First-principles data

PBEsol gives Bi substituting for Si (8-fold site) in LaMg4Si3 (P4/mmm) (1 in 12) a substitution energy E_sub of 0.4 eV.